lead(II) oxide, freestanding sheet, +2% uniaxial strain along a shortest lattice vector by PBE+D3(BJ) → electron affinity 2.09 eV
TlI, sheet by GGA-PBEsol → electron affinity 2.64 eV
Ga2SeS, freestanding sheet by HSE03 (remark: doubtful) → electron affinity 3.61 eV
CdF2, sheet, +3% biaxial strain in its plane by GGA-PBE → electron affinity 4.86 eV
boron nitride, freestanding sheet, +0.8% biaxial strain in its plane by GGA-PBEsol → electron affinity 1.34 eV
ScSbSe3, freestanding sheet by GGA-PBE (remark: doubtful) → electron affinity 3.55 eV
HfSSe, freestanding sheet, +1.5% biaxial strain in its plane by HSEsol (remark: doubtful) → electron affinity 4.75 eV
SnYSbS4, freestanding sheet, on the lattice of ScSnSbS4 by HSEsol (remark: doubtful) → electron affinity 4.32 eV
ReMoV2SeS7, freestanding sheet, on the lattice of W2MoReSeS7 by GGA-PBEsol (remark: doubtful) → electron affinity 5.33 eV
YLaGeI2, freestanding sheet by MS2 (remark: doubtful) → electron affinity 4.31 eV
Al2SeS, freestanding sheet by r²SCAN → electron affinity 3.87 eV
GeBi2STe3, freestanding sheet, +3% uniaxial strain in its plane, at right angles to a shortest lattice vector by DFT-LDA (remark: doubtful) → electron affinity 5.39 eV
Sn3S2Se4, freestanding sheet, +1.6% biaxial strain in its plane by r²SCAN (remark: doubtful) → electron affinity 5.22 eV
Ge4SSeTe2, freestanding sheet by rev-vdW-DF2 (remark: doubtful) → electron affinity 3.92 eV
SnGeS2, sheet, on the lattice of SnGeSe2 by rev-vdW-DF2 → electron affinity 3.91 eV
ScBiSTe2, freestanding sheet by GGA-PBE (remark: doubtful) → electron affinity 3.48 eV
Tl4O3, sheet by DFT-LDA → electron affinity 3.90 eV
SnHfSSe3, freestanding sheet by HSEsol (remark: doubtful: the step to a band edge, which was taken from another method's bands, may not hold here) → electron affinity 6.20 eV
Ge2AsP, freestanding sheet, +4.5% biaxial strain in its plane by DFT-LDA (remark: doubtful) → electron affinity 4.60 eV
Bi3Sb3Se2STe6, sheet, +1.5% uniaxial strain in its plane, at right angles to a shortest lattice vector by GGA-PBE (remark: doubtful) → electron affinity 4.97 eV
AsSbS3, sheet by HSE03 (remark: doubtful) → electron affinity 4.71 eV
tin disulfide, freestanding sheet by HSE → electron affinity 5.05 eV
MoWSe4, freestanding sheet by HSE → electron affinity 3.50 eV
Cr2I2ClBr3, freestanding sheet, +1% biaxial strain in its plane by GGA-PBE (remark: doubtful) → electron affinity 4.95 eV